Task: estimate the r2SCAN+U result for ScV3O9 (C2/c).
Answer: mass density 2.65 g/cc and E_hull (compound itself excluded from the hull) -2 meV atom⁻¹

Q: What does DFT (r2SCAN) give for elpasolite AlF6NaRb2 (Fm-3m, cubic)?
A: The mass density is 3.93 g/cc, the E_hull (compound itself excluded from the hull) is -46 meV atom⁻¹ and the E_coh is 4.60 eV atom⁻¹.

Task: estimate the DFT (r2SCAN) result for Cu2RbS3 (C2/m, monoclinic).
Answer: mass density 3.35 g/cc, E_hull (compound itself excluded from the hull) 172 meV atom⁻¹ and E_coh 3.33 eV atom⁻¹

Q: What does revTPSS give for B2 nickel monoaluminide (Pm-3m, cubic)?
A: The mass density is 6.08 g/cc and the DOS(EF) is 0.41 per eV per atom.
Experimentally, it has a density of 5.9 g/cm³ (B2, approximate).

Task: estimate the r2SCAN+rVV10 result for Ag2BGaSe4 (P1, triclinic).
Answer: mass density 5.92 g/cc, E_hull (compound itself excluded from the hull) 24 meV atom⁻¹ and E_coh 3.63 eV atom⁻¹

Q: What does DFT (r2SCAN) give for Ag3Te4Zr (Pm, monoclinic)?
A: The mass density is 6.68 g/cc, the E_hull (compound itself excluded from the hull) is 119 meV atom⁻¹, the E_coh is 3.27 eV atom⁻¹ and the DOS(EF) is 0.28 per eV per atom.

Task: estimate the r2SCAN+U result for PdCr2O6 (P42/mnm).
Answer: mass density 5.75 g/cc, E_hull (compound itself excluded from the hull) 14 meV atom⁻¹ and DOS(EF) 0.20 per eV per atom

Q: What does DFT (r2SCAN) give for CrOsTa2 (Fm-3m, cubic)?
A: The mass density is 16.36 g/cc, the E_hull (compound itself excluded from the hull) is -28 meV atom⁻¹, the E_coh is 7.19 eV atom⁻¹ and the DOS(EF) is 0.25 per eV per atom.

Task: estimate the DFT (r2SCAN) result for Ca4O(PO4)2 (P21).
Answer: mass density 3.09 g/cc, E_hull (compound itself excluded from the hull) 0 meV atom⁻¹ and E_coh 5.86 eV atom⁻¹
In experiments on Ca4O(PO4)2 (P21), the density is 3.05 g/cm³ (monoclinic).

Q: What does DFT (r2SCAN) give for Cs2SiH6 (Fm-3m)?
A: The mass density is 3.21 g/cc, the E_hull (compound itself excluded from the hull) is -111 meV atom⁻¹ and the E_coh is 2.51 eV atom⁻¹.

Q: What does DFT (r2SCAN) give for C2V5 (C2/c, monoclinic)?
A: The mass density is 6.25 g/cc, the E_hull (compound itself excluded from the hull) is 42 meV atom⁻¹, the E_coh is 5.96 eV atom⁻¹ and the DOS(EF) is 0.39 per eV per atom.

Task: estimate the DFT (r2SCAN) result for Cr4Al (R-3m).
Answer: mass density 5.91 g/cc, E_hull (compound itself excluded from the hull) -21 meV atom⁻¹ and E_coh 3.62 eV atom⁻¹

Task: estimate the DFT (r2SCAN) result for HfIrSn (P-62m, hexagonal).
Answer: mass density 14.31 g/cc, E_hull (compound itself excluded from the hull) 45 meV atom⁻¹, E_coh 6.34 eV atom⁻¹ and DOS(EF) 0.17 per eV per atom

Q: What does DFT (r2SCAN) give for HgIn2Te2 (P21/m)?
A: The mass density is 7.35 g/cc, the E_hull (compound itself excluded from the hull) is 108 meV atom⁻¹, the E_coh is 2.24 eV atom⁻¹ and the DOS(EF) is 0.35 per eV per atom.

Q: What does DFT (r2SCAN) give for Ba2Ge7Pd12 (P-6, hexagonal)?
A: The mass density is 9.26 g/cc, the E_hull (compound itself excluded from the hull) is 46 meV atom⁻¹, the E_coh is 4.41 eV atom⁻¹ and the DOS(EF) is 0.50 per eV per atom.

Task: estimate the r2SCAN+U result for ferroelectric LiTaO3 (R3c).
Answer: mass density 7.45 g/cc
Experiment gives it a density of 7.45 g/cm³ (trigonal, single crystal, 298 K).

Task: estimate the DFT (r2SCAN) result for B4NpPu (P6/mmm, hexagonal).
Answer: mass density 12.58 g/cc, E_hull (compound itself excluded from the hull) 13 meV atom⁻¹, E_coh 5.91 eV atom⁻¹ and DOS(EF) 0.52 per eV per atom

Q: What does hybrid DFT (HSE06) give for Er2OS2 (P21/c, monoclinic)?
A: The mass density is 7.40 g/cc and the E_hull (compound itself excluded from the hull) is 19 meV atom⁻¹.

Task: estimate the optB86b-vdW result for Bi2Se6Sn3 (R-3m, rhombohedral).
Answer: mass density 6.73 g/cc and E_hull (compound itself excluded from the hull) 1 meV atom⁻¹
In the lab, Bi2Se6Sn3 (cubic, Fm-3m) shows a density of 6.5578 g/cm³ (calculated from X-ray cell).

Task: estimate the DFT (r2SCAN) result for AgF6Ti (P-1, triclinic).
Answer: mass density 4.04 g/cc, E_hull (compound itself excluded from the hull) -6 meV atom⁻¹ and E_coh 4.37 eV atom⁻¹

Task: estimate the DFT (r2SCAN) result for Cu2I6Tc (P21/c, monoclinic).
Answer: mass density 5.07 g/cc, E_hull (compound itself excluded from the hull) 29 meV atom⁻¹ and E_coh 2.60 eV atom⁻¹

Task: estimate the DFT (r2SCAN) result for BeHo2Ir2 (C2/c, monoclinic).
Answer: mass density 12.92 g/cc, E_hull (compound itself excluded from the hull) -1 meV atom⁻¹ and DOS(EF) 0.37 per eV per atom

Q: What does DFT (r2SCAN) give for palladium(II) selenide (P42/mbc, tetragonal)?
A: The mass density is 7.66 g/cc, the E_hull (compound itself excluded from the hull) is -22 meV atom⁻¹ and the E_coh is 3.70 eV atom⁻¹.
In the lab, PdSe (P42/m) shows a density of 7.8 g/cm³.

Q: What does r2SCAN+U+rVV10 give for alpha-vanadyl sulfate?
A: The mass density is 3.52 g/cc and the E_hull (compound itself excluded from the hull) is 11 meV atom⁻¹.
When it is measured, the density is 3.36 g/cm³ (α, powder, X-ray density).